DFT results

At the N12 level, Br6 Cs1 Ru1 Tl1 in P4/nmm shows a net magnetic moment of 0.2 μB per atom.

At the SOGGA level, B3 In1 N1 P3 in Pm shows a density of states within about 0.2 eV of the Fermi level of 0.193 states/eV per atom.